Calculated properties

Within r²SCAN+rVV10, breithauptite (NiSb) (P63/mmc) is found to have a B0 of 131 GPa.
Within r²SCAN+rVV10, Si3S7 (P21/c) is found to have a volume of 23.8 Å³/atom.
Al2MoTe4 (P422) was studied in r²SCAN+rVV10, where its max. atomic moment equals 0.79 Bohr magnetons, its magnetization equals 0.00 T and its energy by which FM order is favored over the best competing order equals -58 meV per magnetic atom.
monoclinic IrO7N2 (C2/c, no. 15) was studied in r²SCAN+rVV10, where its max. atomic moment equals 0.17 Bohr magnetons, its magnetization equals 0.00 T and its energy by which FM order is favored over the best competing order equals -17 meV per magnetic atom.